DFT results

HSE06 predicts that Mo₅V₂ in C2/m has a volume of 14.7 Å³/atom.
PBEsol predicts that Mo₂Ti₃C₂N₃ in R3m (at 8 GPa) has a density of states within about 0.2 eV of the Fermi level of 0.418 states/eV per atom.
HSE12s gives V₅Ta₄ in P3̄m1 (remark: doubtful: it relaxed to a cell whose proportions differ from the given one's by over 8%) a computed band gap of 0.00 eV.
HSE06+D3(BJ) gives C₇H₅NS₅ in P1̄ (uniaxially strained by -1% along [100]) a computed smallest direct gap of 1.974 eV.
PBEsol predicts that Bi₂Ti₆O in C2/m has a lowest optical phonon at the zone centre (negative if imaginary) of 59.72 cm⁻¹.
SevenNet-0 (machine-learned potential) gives Mn4FeIr3 in I4/mmm a volume of 13.2 Å³/atom.
rigid-ion Morse (force field) gives Ba2Si3O8 in P21 (+1.5% biaxial strain in the (001) plane, other dimensions held) an energy relative to the unstrained cell of 1.978 meV/atom and a mean in-plane stress, positive in tension of 1.282 GPa.
PBEsol predicts that Ni₂PdPtFe₄ in Cmmm (at 2.5 GPa) has a lattice constant a of 5.177 Å, a lattice constant b of 10.27 Å, a lattice constant c of 3.596 Å, a density of 11.16 g/cm³, a mean distance to the nearest neighbour of 2.468 Å and a shortest distance from Pt to its first shell of neighbours of 2.567 Å.
PET-OMat-S (machine-learned potential) predicts that In₈RhLa₂ in P4/mmm (+0.75% shear deformation between [001] and [110]) has an energy relative to the unstrained cell of 0.142 meV/atom and a shear stress of 0.238 GPa.
r2SCAN gives Zn₂CoY₃ in P4/mmm (at 3 GPa) a spin polarisation near the Fermi level of -8.07 % and a largest spin moment on one atom of 1.480 μB.
r2SCAN predicts that Ti₂Gd₂O₇ in C2/m has a largest spin moment on one atom of 6.747 μB. In experiments on Ti2Gd2O7 (pyrochlore, Fd-3m), the ordered moment is 7 μB (polycrystal, for Gd, 0.8 K, on the ordered three quarters of Gd spins, intermediate phase, 160Gd-enriched, polarised neutron diffraction).
optB88-vdW gives Ir3CuAl6 in P3m1 (+2% biaxial strain in the (0001) plane) a computed band gap of 0.00 eV.